Simulation summary

| Crystal | Space group | Case | Method | Mean outward shift of the defect site's first shell of neighbours [Å] | Largest shift of a host atom [Å] |
|---|---|---|---|---|---|
| HgZnS2 | P3m1 | v_Hg×, 36 atoms/cell | DFT (r2SCAN) | -0.232 | 0.296 |